First-principles data

According to r2SCAN meta-GGA, TlAuS2 (Imma) has a crystal density of 8.36 g/cm^3, an energy relative to competing phases of 60 meV/atom and an E$_{coh}$ per atom of 3.06 eV/atom.